Calculated properties

Ga3Al3P5As [Pmm2] (+1% uniaxial strain along [100], other dimensions held) was studied in GGA-PBE, where its mean distance to the nearest neighbour equals 2.396 Å, its shortest distance from Al to its first shell of neighbours equals 2.379 Å and its longest distance from Al to its first shell of neighbours equals 2.468 Å.
FeMn [P4/mmm] (uniaxially strained by +2.4% along [001]) was studied in GGA-PBEsol (remark: doubtful), where its lattice constant a equals 2.403 Å, its lattice constant c equals 3.516 Å, its density equals 9.057 g/cm³, its mean distance to the nearest neighbour equals 2.403 Å, its shortest distance from Fe to its first shell of neighbours equals 2.403 Å and its longest distance from Fe to its first shell of neighbours equals 2.445 Å.
Within PET-MAD-S 1.6 (machine-learned potential), ScB$_{3}$N$_{4}$ [P3m1] is found to have a volume of 7.8 Å³/atom.
VMnNP [Cc] (biaxially strained by +1.6% in the (001) plane, cell otherwise fixed) was studied in rev-vdW-DF2 (remark: doubtful: the average over energy may be far from the value at the Fermi level itself, and can even change the other way), where its density of states within about 0.4 eV of the Fermi level equals 0.823 states/eV per atom.